Crystal, System, Method, Remark, Highest power factor over relaxation time (300 K) [×10¹⁰ W/(m K² s)]
orthorhombic AgInSe2, hole transport, r2SCAN+SOC, "The undoped crystal's own electrons and holes change the coefficient by 10 μV/K or more up to 10¹⁸ per cm³ at 600 K and up to 10¹⁹ at 900 K, and the second set's often at heavier doping and lower temperature too. Those values, of which some even have their sign reversed, hang on the gap, and on giving electrons and holes the same relaxation time. r2SCAN usually makes a gap too narrow. HSE06 gives these bands a gap of 0.99 eV", 6.0